[BEEF-vdW] InFeMn2 [P4/mmm] (remark: doubtful: it relaxed to a cell whose proportions differ from the given one's by over 8%): magnetization M = 2.3 μB/atom
[r²SCAN+SOC] Pd8VTi [P4/m]: magnetization M = 0.2 μB/atom
[DFT-LDA] Rb2MnSnS4 [I-42m]: magnetization M = 0.0 μB/atom
[r²SCAN-L] LiRuF6 [P312], +2.4% biaxial strain in the (0001) plane, other dimensions held: magnetization M = 0.4 μB/atom